| Crystal | Method | Remark | Result |
|---|---|---|---|
| Nb3IrS8 homobilayer | r2SCAN+rVV10 | - | kn 68.3 GPa/nm; shear stiffness 24.4 GPa/nm; interlayer distance between facing atomic planes 2.63 Å |
| CrCu2Se4 homobilayer | r2SCAN+rVV10 | - | kn 63.3 GPa/nm; shear stiffness 24.3 GPa/nm; interlayer distance between facing atomic planes 2.50 Å |
| CaHCl homobilayer | r2SCAN+rVV10 | this method failed a lab check: normal stiffness | kn 66.2 GPa/nm |
| VRuTe4 homobilayer | r2SCAN+rVV10 | - | kn 58.4 GPa/nm; shear stiffness 21.7 GPa/nm; interlayer distance between facing atomic planes 2.72 Å |
| InOCl homobilayer | r2SCAN+rVV10 | this method failed a lab check: normal stiffness | kn 33.7 GPa/nm |
| MnAs2Te4 homobilayer | r2SCAN+rVV10 | - | kn 31.3 GPa/nm; shear stiffness 14.7 GPa/nm; interlayer distance between facing atomic planes 3.16 Å |
| bilayer CrP2S7 | r2SCAN+rVV10 | - | kn 32.0 GPa/nm; shear stiffness 6.84 GPa/nm; interlayer distance between facing atomic planes 2.69 Å |
| MgI2 homobilayer | r2SCAN+rVV10 | this method failed a lab check: normal stiffness | kn 32.5 GPa/nm |
| CoSb2O3Br2 homobilayer | r2SCAN+rVV10 | this method failed a lab check: normal stiffness | kn 41.3 GPa/nm |
| NbOsTe4 homobilayer | r2SCAN+rVV10 | - | kn 57.7 GPa/nm; shear stiffness 25.0 GPa/nm; interlayer distance between facing atomic planes 2.56 Å |
| (IO)2SO4 homobilayer | r2SCAN+rVV10 | this method failed a lab check: normal stiffness | kn 86.4 GPa/nm |
| CuC2S2O6F6 homobilayer | r2SCAN+rVV10 | this method failed a lab check: normal stiffness | kn 50.2 GPa/nm |
| Bi2Te2Se homobilayer | r2SCAN+rVV10 | - | kn 34.0 GPa/nm; shear stiffness 15.4 GPa/nm; interlayer distance between facing atomic planes 3.10 Å |
| CuTe2I homobilayer | r2SCAN+rVV10 | this method failed a lab check: normal stiffness | kn 50.2 GPa/nm |
| bilayer TiNbSe4 | r2SCAN+rVV10 | - | kn 68.3 GPa/nm; shear stiffness 23.7 GPa/nm; interlayer distance between facing atomic planes 3.00 Å |
| NbIrTe4 homobilayer | r2SCAN+rVV10 | - | kn 55.2 GPa/nm; shear stiffness 20.8 GPa/nm; interlayer distance between facing atomic planes 2.74 Å |